Simulation summary

Formula, Theory, Remark, Result
MgS0.1875Se0.5Te0.3125/ZnTe heterojunction on GaSb(110), HSE06+SOC, -, conduction-band edge of ZnTe above that of MgS0.1875Se0.5Te0.3125 0.235 eV; valence-band edge of MgS0.1875Se0.5Te0.3125 above that of ZnTe -1.122 eV; calculated band gap of MgS0.1875Se0.5Te0.3125 2.840 eV; calculated band gap of ZnTe 1.953 eV
Cd3V deposited on amorphous SiO2, r2SCAN, a learned potential made the glass, EWF 3.773 eV; work function Φ of the detached electrode 3.895 eV; rigid work of separation 0.266 J/m^2
Fm-3m Ni(110) on Imma Zn2SnO4(010) [spinel (110)], r²SCAN+rVV10, -, shortest distance across the interface 1.87 Å; interface dipole Δ -0.58 eV
Ta2N(10-10) (P-31m) contact to ZrSe3(001) (P2_1/m), r²SCAN+rVV10 with HSE06 band edges, this method failed a lab check: a barrier's change between two metals on one substrate, n-type SBH 0.06 eV; p-type SBH 0.88 eV
Pnma SrCaSi(100) on Cmce P(010), r²SCAN+rVV10 with HSE06 band edges, -, valence-band edge of SrCaSi above that of P 0.20 eV; conduction-band edge of SrCaSi above that of P 0.65 eV
Ta2O5(110) covered by Pt3Sn(111), r²SCAN+rVV10, this method failed a lab check: a work of adhesion's change between two substrates, work of separation (WoS) 1.02 J/m^2; work of adhesion (capped at twice the metal surface energy) 1.02 J/m^2; θc 114 °
Si0.84375Ge0.15625/Si0.59375Ge0.40625 on Si(001), HSE06+SOC, -, conduction-band edge of Si0.59375Ge0.40625 above that of Si0.84375Ge0.15625 0.094 eV; valence-band edge of Si0.84375Ge0.15625 above that of Si0.59375Ge0.40625 -0.264 eV; calculated band gap of Si0.84375Ge0.15625 1.001 eV; calculated band gap of Si0.59375Ge0.40625 0.831 eV
Nb3B2(100) (P4/mbm) contact to ZnTe(110) (F-43m), r²SCAN+rVV10 with HSE06 band edges, this method failed a lab check: a barrier's change between two metals on one substrate, n-type SBH 0.79 eV; p-type SBH 1.25 eV